Computed values

rev-vdW-DF2 predicts that Mo(CH3)Cl4* + H* -> MoCl4* + CH4* on Mo (321) (remark: this method missed its lab check; the barrier may be far too high, as the path may not begin at the reactant's lowest pose) has an Ea relative to separately adsorbed reactants of 1.36 eV.
r2SCAN+rVV10//rev-vdW-DF2 gives the reaction cymene* + O* → cyclo[C(CH(CH3)2)CHCHC(CH2)CHCH]* + OH* on Ru(0001) (cymene: p-cymene) (remark: the same calculation in rev-vdW-DF2 missed its lab check) an Ea relative to separately adsorbed reactants of 1.41 eV.